glassy InGaZnO$_{4}$, O atom (neighbours Ga at 1.96 Å (which has 4 O), Ga at 2.00 Å (4 O), Ga at 2.02 Å (5 O), In at 2.17 Å (5 O); 2.41 Å from the defect) at an O vacancy (charge +2; the missing O was bonded to 1 In, 2 Ga and 1 Zn; nearest metals In at 2.3 Å, Zn at 2.3 Å, Ga at 2.4 Å, Ga at 2.7 Å and Ga at 2.9 Å) by r2SCAN with a full core hole (remark: such values missed their lab check; a learned potential made the glass; includes a lasting rearrangement of the glass) => O K-edge onset energy relative to that of the same atom in the defect-free cell -0.12 eV, defect-induced shift of the same atom's O K-edge absorption centroid -0.38 eV